DFT results

[DFT (r2SCAN)] monoclinic HfO₂ (No. 14), oxygen vacancy neighboring aluminum on the hafnium site, minimum-energy configuration at every charge state (remark: the supercell may bias an open shell's anisotropy; not checked against measurements): lowest principal elastic dipole moment at charge 0 (positive sign: defect expands the lattice) = -10.8 eV, intermediate principal elastic dipole component, charge 0 (sign convention: positive = expansive) = -5.0 eV, elastic dipole tensor, max. principal value (q = 0, > 0 for expansion) = 0.1 eV